indium aluminum nitride InAl2N3 in #156, at 3 GPa | PET-OMAD-S (machine-learned potential) | Tr(κ_L)/3 at 300 K: 79.21 W/m-K | phonon thermal conductivity κ_ph in the plane normal to c at 300 K: 99.19 W/m-K | lattice thermal conductivity κ_L along c at 300 K: 39.24 W/m-K | directionally averaged lattice thermal conductivity at 300 K without isotope scattering: 79.66 W/m-K
LaPd3Au2 intermetallic in #191 | GGA-PBEsol | enthalpy of formation: -0.60 eV per atom
MgCd2ZnSTe3 in #38 | PET-OMat-S (machine-learned potential) (remark: without LO-TO splitting) | highest phonon wavenumber at q = 0 (without LO–TO splitting): 275 cm^-1
AuSn2 in Pnnm | GGA-PBEsol | e-ph coupling constant: 0.529 | electron mean free path λ (300 K): 10.83 nm
Ti5MoSi2 in P-4m2 | GGA-PBEsol | elastic constant C33: 299.4 GPa | elastic constant C44: 47.06 GPa | isotropic Poisson ratio (VRH): 0.327 | longitudinal sound speed in the polycrystalline material: 6.631 km s⁻¹ | polycrystalline transverse sound velocity: 3.360 km s⁻¹ | Debye temperature Θ_D from the average sound velocity: 456.3 K
TiW intermetallic in #11 | r²SCAN | V/N: 16.1 A^3/atom
strontium titanium zirconium oxide Sr2TiZrO6 in #12 | r²SCAN (remark: doubtful) | direction-averaged hole mass m_h (harmonic mean): 1.946 m0
La6P2SeS3 in #5 | GGA-PBEsol | V/N: 25.7 A^3/atom
niobium molybdenum nickel silicide NbMoNi4Si6 in #6 | r²SCAN | V/N: 13.8 A^3/atom
Rb3Li2I5 in Immm | MACE-MPA-0 (machine-learned potential) (remark: without LO-TO splitting) | highest phonon wavenumber at q = 0 (without LO–TO splitting): 307 cm^-1
ZrRhNiCu intermetallic in #47, +4.5% uniaxial strain along [001] | r²SCAN (remark: without LO-TO splitting) | highest phonon wavenumber at q = 0 (without LO–TO splitting): 226 cm^-1
rubidium silver oxide RbAgO2 in #47 | r²SCAN0 | calculated E_g (direct): 3.790 eV
magnesium aluminum selenide MgAl2Se4 in #121 | DFT-LDA | enthalpy of formation: -0.95 eV per atom
LaNaOTe in P4/nmm, on the lattice of LaNaOSe | GGA-PBEsol (remark: without LO-TO splitting) | highest phonon wavenumber at q = 0 (without LO–TO splitting): 454 cm^-1
calcium tantalum niobium arsenide Ca4TaNbAs6 in #5 | r²SCAN | average As-site bond length (first coordination sphere): 2.763 angstrom
In2Ga3P4Sb in #160, +1.6% biaxial strain in the (0001) plane | GGA-PBEsol (remark: without LO-TO splitting) | highest phonon wavenumber at q = 0 (without LO–TO splitting): 354 cm^-1
GeSi4C in #44 | SCAN | DOS near E_F (about ±0.2 eV): 0.018 states/eV per atom
MnAgZnIn in P4mm, -2.25% uniaxial strain along [110] | r²SCAN+SOC | magnetic moment: 0.88 μB/atom
NbZnIn2 intermetallic in #123 | r²SCAN | V/N: 18.8 A^3/atom
Ge5Si3 in #8, +2% biaxial strain in the (010) plane, other dimensions held | Tersoff (force field) | lowest zone-center optical phonon frequency (negative if imaginary): 120.0 cm^-1
TiHfSSe3 in #156 | rVV10 | lowest zone-center optical phonon frequency (negative if imaginary): 24.91 cm^-1
cadmium magnesium selenide Cd4MgSe5 in #119, on the lattice of Cd4MgS5 | DD-RSH-CAM | calculated E_g (direct): 2.665 eV
K2Al2SeS3 in P1 | r²SCAN (remark: doubtful) | direction-averaged hole mass m_h (harmonic mean): 2.752 m0
WC-type hafnium monosulfide in #187 | HSE | DOS near E_F (about ±0.2 eV): 0.047 states/eV per atom
BaCaAg2Te2F2 in #99, at 1 GPa | r²SCAN | V/N: 22.6 A^3/atom
HfSn2S5Se in #156 | rVV10 | V/N: 23.8 A^3/atom
NbNS in Immm | PET-MAD-S 1.6 (machine-learned potential) | B_0: 137 GPa
Be2Br3I in #1 | HSE06+D3 | calculated E_g: 6.12 eV
barium yttrium copper selenide BaYCuSe3 in #63, -3% biaxial strain in the (001) plane, other dimensions held | GGA-PBEsol | lowest zone-center optical phonon frequency (negative if imaginary): 49.38 cm^-1
CuSnSb in F-43m | AM05 | V/N: 22.5 A^3/atom
Ga3AlSbP3 in Pm, on the lattice of Ga3AlSbAs3 | HSE | calculated E_g: 0.80 eV
magnesium tin zinc telluride Mg2SnZn2Te5 in #44 | GGA-PBEsol | enthalpy of formation: -0.44 eV per atom